Simulation summary

compound; space group; method; energy of mixing from MgTi2O5 and MgHf2O5 in the Cmcm structure [meV/atom]
ordered MgHf0.5Ti1.5O5; Cm; PBEsol; 12.14